Simulation summary

[GGA-PBEsol] Pd3Mg (I4/mmm, No. 139): V/N = 15 Å³ per atom
[TASK] Au2ZnSnSTe3 (Cm, No. 8): theoretical band gap Eg = 0.2 eV
[HSE06] Nb3Mo3Al2C4 (P3m1, No. 156): D(E) averaged from about 0.4 eV below to about 0.4 eV above EF = 0.450 states/eV per atom
[r2SCANh+SOC] Na2ThPbSeS3 (Pm, No. 6): theoretical lowest direct bandgap = 2.712 eV